vacuum-separated ZrO<sub>2</sub> (-111) slab containing 5 cation layers and constructed from the monoclinic structure (space group P21/c), with 4 NH in place of 4 O per face in a 44 Å² surface unit cell by r2SCAN+rVV10 (remark: not checked against measurements; sensitive to the arrangement of H; the k-mesh can miss a band edge) → electron affinity (from the bulk band edge, mean of both faces) 0.89 eV